Simulation summary

compound & symmetry & case & theory & remark & result \\
\hline
Al7BN8 & Cm & Cd on B's site, an ordered alloy & r2SCAN with HSE06 band edges & a further charge may be stable; this method missed its lab check & highest stable charge state 0.00 e; q$_{min}$ (lowest stable charge state) -1 e \\
ordered GeSe$_{0.75}$S$_{0.25}$ & P$\bar{1}$ & phosphorus incorporated on the sulfur sublattice (P$_{\mathrm{S}}$), an ordered alloy & DD-RSH-CAM & this method missed its lab check & highest stable charge state 0.00 e; q$_{min}$ (lowest stable charge state) -1 e \\
zincblende gallium antimonide & - & potassium incorporated on the gallium sublattice (K$_{\mathrm{Ga}}$) & HSE06 & a further charge may be stable & highest stable charge state 0.00 e; q$_{min}$ (lowest stable charge state) -2 e \\
Sn_W–H_ad complex in free-standing monolayer 2H-WSe$_{2}$ & - & - & dielectric-dependent range-separated hybrid r2SCAN & - & most positive stable charge state 1 e; q$_{min}$ (stable charge states) -1 e \\